First-principles data

When rock-salt CsF in Fm-3m (+2% biaxial strain in the (001) plane) is calculated with MACE-MPA-0 (machine-learned potential), the lowest optical phonon at the zone centre (negative if imaginary) is 81.66 cm⁻¹.

We ran SevenNet-0 (machine-learned potential) on monoclinic LuYLa₂O₆ in Pm, no. 6 and found that its volume is 15.5 Å³ per atom.